Simulation summary

wurtzite GaN (P63mc), Mg on Ga's site next to interstitial F, charge -1, spin 1/2, about Cs symmetry by r²SCAN on HSE06 geometries => integrated spin density summed over all F sites 0.08 electrons, integrated spin density summed over all Ga sites -0.01 electrons, integrated spin density summed over all Mg sites 0.00 electrons, integrated spin density summed over all N sites 0.93 electrons